Formula	Symmetry	Method	⟨V_Bader⟩(Cu) [Å^3]	⟨V_Bader⟩(Zn) [Å^3]	⟨V_Bader⟩(Ga) [Å^3]
Cu6ZnGa2	#12	r²SCAN	12.1	12.1	13.2